Calculations on interstitial Ru in α-Al2O3 [R-3c] (charge +3, spin 1/2, about C1 symmetry, nucleus: Ru with 6 O at 1.93 to 2.07 Å and 1 Al at 2.26 Å, part of the defect and with the most spin) with PBEsol on HSE06 geometries (remark: not checked against measurements) yield a ¹⁰¹Ru quadrupole coupling constant CQ of -179 MHz.
Calculations on an O atom (bonded to 2 In and 1 Zn; 3.43 Å from the defect) at an O vacancy with one H 3.5 Å away (charge -1; as H on metal; the missing O was bonded to 2 In and 1 Zn; the metals nearest to the vacant site are In at 1.6 Å, Zn at 1.7 Å, Zn at 1.8 Å, In at 3.6 Å and Zn at 4.0 Å) in a-In–Ga–Zn–O with cation ratio In:Ga:Zn = 2:1:2 with HSE06 on r2SCAN geometries (remark: such values missed their lab check; a learned potential made the glass; metals trap two of the electrons, and in HSE06 such forms are almost never as stable as charge +1; the sign means little, as η is near 1) yield a C_Q(¹⁷O) of -5.50 MHz.
Calculations on a surface O atom (bonded to 3 Hf, and to B of the adsorbate; 3.6 Å below the adsorbate-free surface's top heavy atom) beside intact adsorbed BH3 on a-HfO2 functionalized with OH at 6.7 groups/nm² (surface coverage 0.84 nm⁻²) with r2SCAN on r2SCAN+rVV10 geometries (remark: one small patch, and a learned potential made the glass) yield a Q_Bader of O (ground state) of -1.46 e and a Bader charge of O with the core hole (hole charge included) of -0.87 e.
With PBEsol on HSE06 geometries, we obtain for Mg on Si's site next to N on C's site in 4H-SiC [P63mc] (4H polytype, charge +1, spin 1, on the hexagonal site of C and the quasi-cubic site of Si, about Cs symmetry, nucleus: Si with 4 C at 1.85 to 1.88 Å, 1.85 Å from the atom with the most spin, mean of 2 alike, the lower in isotropic coupling's size of 2 such) (remark: the isotropic part lacks core polarization) an isotropic hyperfine interaction with the ²⁹Si nucleus of 6.96 MHz and an anisotropic ²⁹Si hyperfine constant b (A∥ = a + 2b) of -0.46 MHz.
With r²SCAN, we obtain for an O atom (bonded to 3 Ga at 1.84 to 1.99 Å) (the lower in coupling of 2 such) in amorphous Ga-Zn oxide (Ga:Zn = 5:1) (defect-free, quenched sample 5) (remark: such values missed their lab check; a learned potential made the glass) a C_Q(¹⁷O) of 3.82 MHz and a quadrupolar asymmetry parameter ηQ of 0.37.
Calculations on the hydrolysis of the Si–Cl bond in Si(SiH3)3–Cl (a cluster model of halogen-etched silicon) in aqueous solution (without additional explicit water molecules, etchant 1 mol L⁻¹, direct path (no adduct)) with ωB97M-V/C-PCM//B3LYP-D4 (remark: this method missed its lab check) yield a ΔG of the reactant complex vs. separated reactants (25 °C) of 12.6 kJ/mol, an activation free energy with respect to the isolated reactants at 25 °C (Si–Cl scission with Si–O formation and H transfer) of 104.5 kJ/mol and a relative free energy of the product complex (PC) at 25 °C, with the sum of the isolated reactants set to zero of 30.9 kJ/mol.
Calculations on Re diffusion by exchange with a vacancy in nickel monoaluminide [Pm-3m, cubic] (substitutional on the Ni site, paired with V_Ni) with r²SCAN (remark: this method missed its lab check) yield an activation energy of diffusion at a fixed vacancy concentration of 3.60 eV.
With HSE06, we obtain for a nearest-neighbor Ti_Ga–Be_Ga pair in monoclinic gallium oxide (charge +1, spin 1/2, on the Ga site with 4 O at a mean 1.84 Å and the Ga site with 6 O at a mean 2.00 Å, about Cs symmetry, nucleus: Be with 4 O at 1.59 to 1.92 Å, part of the defect, 1.92 Å from the atom with the most spin) a principal hyperfine value of Be-9, smallest in magnitude of 0.26 MHz, a ⁹Be hyperfine eigenvalue with the intermediate magnitude of 3.55 MHz and a principal hyperfine value of Be-9, largest in magnitude of 3.58 MHz.
Calculations on interstitial H in amorphous In-Si oxide (In:Si = 14:1) with HSE06 (remark: a learned potential made the glass; not checked against measurements) yield a σ over sites of the lowest single-hop barrier, proton hopping to another O, charge +1 of 0.14 eV.
Calculations on Ni_i in α-bismuth selenide with HSE06 (remark: a lower state may be missing; unreliable, as a larger cell changes the relaxation energy greatly; this method missed its lab check on levels) yield a reorganization energy for hole capture by the q = +1 defect of 0.51 eV.
Calculations on the band of the O-H stretch of OH bonded to three La (7 modes per cell) on hydroxylated hexagonal La2O3(0001) with 10.0 × 10¹⁴ OH per cm² (simulation cell of 1.2 nm²) with r2SCAN+rVV10 (remark: such values missed their lab check in r2SCAN+rVV10; one of several forms of this termination) yield a position of the band's lowest-lying mode in the harmonic approximation of 3764 1/cm, an upper end of the band's harmonic frequency range of 3817 1/cm, a harmonic IR band position for out-of-plane polarization of 3802 1/cm and an IR frequency in the harmonic approximation, with the E-field along the surface of 3785 1/cm.
Calculations on the aqueous conversion of [Cu(C5HF6O2)(H2O)4]⁺ (octahedral, doublet, ligand bound by 2 carbonyl O) to [Cu(C5HF6O2)(H2O)3]⁺ (square pyramidal, doublet, ligand bound by 2 carbonyl O) (balanced by liquid water; ligand, in any protonation state: hexafluoroacetylacetonate) with r2SCAN-D4/SMD//B3LYP-D4 with no outer waters (remark: not checked against measurements) yield a standard ΔG at 25 °C of 3.5 kJ/mol.
Calculations on Cu_Mg in magnesium oxide (charge 0, spin 1/2, about D4h symmetry, nucleus: Cu with 6 O at 2.03 to 2.16 Å, part of the defect and with the most spin) with PBEsol on HSE06 geometries (remark: transition-metal guests' couplings missed their lab check; the orbital term is left out, and may be large) yield an axial hyperfine parameter b of copper-63 (A∥ = a_iso + 2b) of 235 MHz.
With rev-vdW-DF2, we obtain for the band of the C-C stretch of CH3 bonded to C (mixed with the rock of CH3 bonded to C; the lower in wavenumber of 2 such; 3 modes per cell) at the reacting site after the step O-H* + Hf(OEt)4 → O-Hf(OEt)3* + EtOH on alpha-cristobalite SiO2 (101) surface carrying 4.9 × 10¹⁴ single silanols/cm² (simulation cell of 1.6 nm²) (remark: such values missed their lab check in r2SCAN+rVV10; the product may have lower forms) a harmonic band position averaged over modes with intensities as weights of 900 1/cm.
With PBEsol, we obtain for Sn_5 on ML 1T-HfS2 (lowest-lying isomer found, unreacted with the support) (remark: the same calculation in r2SCAN+rVV10 missed its lab check; the program warned about an electronic state) a per-atom atomization energy of the supported cluster, to free atoms and the bare surface of 2.88 eV.
With LAK on r2SCAN geometries, we obtain for an O atom (bonded to 4 In; to 3 In without the defect; 3.42 Å from the defect) at an O vacancy (charge +2; the missing O was bonded to 3 In and 1 Ga; nearest metals In at 2.4 Å, In at 2.4 Å, Ga at 2.5 Å, In at 2.6 Å and Ga at 3.1 Å) in amorphous ternary oxide containing indium and gallium in a mole ratio of 1 to 1 (remark: such values missed their lab check; a learned potential made the glass; includes a lasting rearrangement of the glass) a C_Q(¹⁷O) of 1.48 MHz.
Calculations on water attack on the SiN_x model cluster Si(NH2)3-NH2 in the aqueous phase with rupture of the Si–N bond (associative mechanism, in pure water, 2 extra water molecules treated explicitly) with PBE0-D3(BJ)/SMD//B3LYP-D4 (remark: this method missed its lab check; ωB97M-V's Si-N barriers are far below those from measured etch rates) yield a Δ‡G at 25 °C (greatest increase from the reactants or any preceding local minimum) of 76.8 kJ/mol and a log10(k_Eyring/s⁻¹) per bond at 25 °C in pure water of -0.7.
With PBEsol on HSE06 geometries, we obtain for B on Al's site next to Li on Al's site in wurtzite AlN [P63mc] (charge -1, spin 1/2, about C1 symmetry, nucleus: N with 4 Al at 1.88 to 1.90 Å, 2.93 Å from the atom with the most spin) an isotropic hyperfine parameter A_iso of ¹⁴N of 1.24 MHz, a ¹⁴N dipolar HFCC A_dip (A∥ = A_iso + 2A_dip) of 1.59 MHz, a quadrupolar coupling constant CQ for nitrogen-14 of -0.09 MHz and a site spin magnetisation (Voronoi-cell integration) of 0.028 electrons.
With r2SCAN+rVV10 with HSE06 band edges, we obtain for Co_Mo in 2H-molybdenum ditelluride [P63/mmc, hexagonal] (remark: this method missed its lab check on levels) a ZPL for capture of a valence-band hole (initial charge state -1) of 0.81 eV.
Calculations on the gas-phase oxidative addition Ir(acac)(cod) + N2H4 → Ir(acac)(NH2)2(cod) (acac: acetylacetonate, cod: 1,5-cyclooctadiene) with transition-state theory with Eckart tunneling on ωB97M-V//ωB97X-D3(BJ) (remark: this method missed its lab check on rates; spin-contaminated; may be far slower at low pressure) yield a common logarithm of the limiting high-pressure reaction probability per collision at 100 °C of -31.5, a common logarithm of the limiting high-pressure reaction probability per collision at 200 °C of -26.0, a common logarithm of the limiting high-pressure reaction probability per collision at 300 °C of -22.4 and a common logarithm of the limiting high-pressure reaction probability per collision at 400 °C of -19.9.
Calculations on an additional indium atom in the amorphous HfO2 matrix (mean over the most stable site of each cell) with r2SCAN+rVV10 on r2SCAN geometries (remark: not checked against measurements; a learned potential made the glass) yield a (+/3+) defect level above the top of the valence band of 2.47 eV.
Calculations on vanadium at an interstitial site in zinc-blende SiGe (ordered alloy, defect charge +1, spin quantum number 2, close to Td) with PBEsol on HSE06 geometries (remark: the ground state is unsure; not a gapped ground state in this method) yield a N↑ − N↓ summed over all Ge atoms of 0.90 electrons, a N↑ − N↓ summed over all Si atoms of 0.88 electrons and a N↑ − N↓ summed over all V atoms of 2.21 electrons.
Calculations on an O atom (bonded to 2 In and 1 Ga; 3.87 Å from the defect) at an O vacancy holding one H (charge -1; as H on metal; the missing O was bonded to 2 In and 2 Ga; nearest metals In at 1.9 Å, Ga at 2.1 Å, In at 2.2 Å, Ga at 2.3 Å and Ga at 3.4 Å) in amorphous ternary oxide containing indium and gallium in a mole ratio of 2 to 1 with LAK on r2SCAN geometries (remark: such values missed their lab check; a learned potential made the glass; it may ionize in a larger cell; metals trap two of the electrons, and in HSE06 such forms are almost never as stable as charge +1; includes a lasting rearrangement of the glass) yield a C_Q(¹⁷O) of 1.92 MHz.
Calculations on the reaction HCHO* → CH2* + O* on Mo(110) precovered with 2.9 (CH3)3CN per nm² (1.75 nm² cell) with RPBE//rev-vdW-DF2 (remark: any barrier to entering the layer is left out) yield an apparent activation barrier, referenced to the gas-phase reactant of -0.59 eV.
Calculations on an additional zinc atom in the amorphous W2C matrix (relaxed from the largest voids, site-averaged) with r²SCAN (remark: not checked against measurements; a learned potential made the glass; the glass settled further at some sites) yield an insertion energy relative to bulk Zn of 1.16 eV.
With ωB97M-V/C-PCM//B3LYP-D4, we obtain for HF2⁻-induced rupture of the Si–C bond of SiF3-CH2CH2SiH3 (a molecular model of SiC or SiCO) in aqueous media (microsolvated by 3 extra waters, 1 mol/L etchant, associative route) (remark: this method missed its lab check) a ΔG of the reactant complex vs. separated reactants (25 °C) of 35.2 kJ/mol, a free energy of the Si–F bond-forming transition state TS1 relative to the isolated reactants at 25 °C of 35.2 kJ/mol, a free energy of intermediate 1 (adduct) at 25 °C with respect to the separated reactants of 5.5 kJ/mol, a G_rel of the second TS (H transfer and Si–F bond formation, 25 °C, zero at the isolated reactants) of 37.9 kJ/mol, a relative free energy at 25 °C of the adduct formed as the second intermediate, with the sum of the isolated reactants set to zero of 36.5 kJ/mol and a TS3 Gibbs energy relative to the separated reactants at 25 °C (Si-C breaks, H transfers) of 111.9 kJ/mol.
Calculations on O2 on ruthenium(0001) with a Me-amd precoverage of 1.9 per nm² (1.59 nm² cell, Me-amd: N,N'-dimethylacetamidinate) with RPBE//rev-vdW-DF2 (remark: the same calculation in rev-vdW-DF2 missed its lab check on clean surfaces; an adsorbed state may be short-lived; only a state on top of the layer, and a chemisorbed one may have been missed) yield an adsorption energy E_ads (negative = bound) of -0.17 eV.
With rev-vdW-DF2, we obtain for Ni(C2H4)Cl* on Al-terminated Ni2Al3(10-11) (remark: a bond is so stretched that an adsorbate may be little more than its pieces) a shortest adsorbate-to-substrate Ni–Al bond distance of 2.30 Å, a shortest adsorbate-to-substrate C–Al bond distance of 2.05 Å, a shortest adsorbate-to-substrate Cl–Al bond distance of 2.33 Å, a longest intra-adsorbate C-H bond length of 1.12 Å, an internal C-C bond length of the adsorbate of 1.55 Å and a Ni-Cl bond length of the adsorbed species of 2.33 Å.
With harmonic transition-state theory on rev-vdW-DF2, we obtain for the reaction Al(CH3)3* → Al(CH3)2* + CH3* on Al-terminated Al3Ti(110) precovered with 3.6 N(CH3)2 per nm² (1.4 nm² cell) (remark: this method missed its lab check on clean surfaces' barriers; an adsorbed state may be short-lived; it may split as it lands; the layer rearranges into a higher form than its reference, and a lower one may exist; the barrier may be far too high, as the top wasn't joined to the reactant; no saddle, as the path falls straight to the products; further bonds break past the saddle) a log10 of the rate constant of the forward reaction in s⁻¹ at 200 °C of -0.6, a log10 of the rate constant of the forward reaction in s⁻¹ at 300 °C of 1.2 and a log10 of the rate constant of the forward reaction in s⁻¹ at 400 °C of 2.5.
Calculations on Ir migration by the vacancy mechanism in Ta2C [P-3m1] (on Ta's site, paired with a vacancy of Ta) with PBEsol on r2SCAN geometries (remark: not checked against measurements; the host rearranges differently round the pair and the lone vacancy) yield an Eb(solute–vacancy), with Eb > 0 for attraction of 0.76 eV.
Calculations on the reaction NH3* → NH2* + H* on Al-terminated D023-ZrAl3(110) with RPBE//rev-vdW-DF2 (remark: not checked against measurements) yield a ΔEr (each adsorbed species calculated separately) of -0.72 eV.
With r2SCAN+rVV10 on rev-vdW-DF2 geometries, we obtain for an ordered monolayer of the carboxylic acid C7H6O2 (R-COOH → RCOO* + ½ H2, R = phenyl) on bare WC(0001), ending in W (3.9 molecules per nm², 2 per cell) (remark: not checked against measurements; a carboxylate has bent over, and binds through its carbon too; a ring has leant over, and binds through its carbons) an energy of reaction per attached molecule starting from the unfunctionalised substrate and the gas (negative if downhill) of -2.85 eV.